First-principles data

Compound & Symmetry & Case & lab value & Method & Result \\
\hline
tetragonal ordered Ge0.9Si0.1 & I-4m2 & -1.2% biaxial strain in the (001) plane & - & DFT (r2SCAN) & lattice parameter a 3.951 Å; c-axis length 28.38 Å; calculated density 5.111 g/cm³; ⟨d_NN⟩ 2.428 Å; shortest Si–X distance (X in the first shell) 2.404 Å; first-shell Si bond distance (max.) 2.404 Å \\
cubic KCsO & F-43m & +1.6% biaxial strain in the (111) plane & - & DFT (LDA) & lattice parameter a 6.603 Å; calculated density 4.343 g/cm³; ⟨d_NN⟩ 2.763 Å; shortest O–X distance (X in the first shell) 2.735 Å; first-shell O bond distance (max.) 2.900 Å; strain component in the direction normal to (111) -2.841 % \\
monoclinic ordered Si0.5Ge0.25Sn0.25 & Pm & +1.5% biaxial strain in the (010) plane & - & DFT-PBE & lattice parameter a 7.239 Å; b-axis length 4.093 Å; c-axis length 7.274 Å; calculated density 4.039 g/cm³; ⟨d_NN⟩ 2.472 Å; shortest Si–X distance (X in the first shell) 2.395 Å \\
Mg3FeSi2O8 & Pmc21 & +1% biaxial strain in the (001) plane & - & DFT (r2SCAN) & lattice parameter a 6.077 Å; b-axis length 4.797 Å; c-axis length 10.15 Å; calculated density 3.514 g/cm³; ⟨d_NN⟩ 1.759 Å; shortest Mg–X distance (X in the first shell) 2.043 Å \\
hexagonal ordered Pd2Ge0.5Si0.5 & P-6 & -0.5% biaxial strain in the (0001) plane & - & DFT-PBEsol & lattice parameter a 6.530 Å; c-axis length 6.977 Å; calculated density 10.18 g/cm³; ⟨d_NN⟩ 2.475 Å; shortest Si–X distance (X in the first shell) 2.427 Å; first-shell Si bond distance (max.) 2.571 Å \\
orthorhombic SbCoO3 & Pnma & - & - & PBE+U & lattice parameter a 5.588 Å; b-axis length 7.934 Å; c-axis length 5.284 Å \\
ferroelectric LiTaO3 & R3c & - & a = 5.154, c = 13.781 Å (single crystal, 298 K, congruent composition), density 7.45 g/cm³ (3m, single crystal) & DFT (LDA) & lattice parameter a 5.086 Å; c-axis length 13.69 Å; calculated density 7.665 g/cm³; ⟨d_NN⟩ 1.932 Å \\
orthorhombic Ni2AgBaF7 & Imma & - & - & PBE+U & lattice parameter a 7.605 Å; b-axis length 7.941 Å; c-axis length 10.69 Å \\
trigonal ordered MoS1.5Te0.5 & P3m1 & - & - & rVV10 & lattice parameter a 3.306 Å; c-axis length 12.86 Å; calculated density 5.670 g/cm³; ⟨d_NN⟩ 2.498 Å \\
tetragonal ordered Hf0.5Zr0.5TaO4 & P-4m2 & - & - & DFT-PBE & lattice parameter a 3.592 Å; c-axis length 10.27 Å; calculated density 9.523 g/cm³; ⟨d_NN⟩ 2.065 Å \\
tetragonal K5NBr2 & P4/mmm & at 2 GPa & - & DFT-PBE & lattice parameter a 4.634 Å; c-axis length 11.36 Å; calculated density 2.514 g/cm³; ⟨d_NN⟩ 3.040 Å; shortest K–X distance (X in the first shell) 2.804 Å; first-shell K bond distance (max.) 3.724 Å \\
orthorhombic NbTaHfN3 & Imm2 & at 8 GPa & - & DFT-PBEsol & lattice parameter a 3.082 Å; b-axis length 4.367 Å; c-axis length 9.400 Å; calculated density 12.98 g/cm³; ⟨d_NN⟩ 2.168 Å; shortest Hf–X distance (X in the first shell) 2.156 Å \\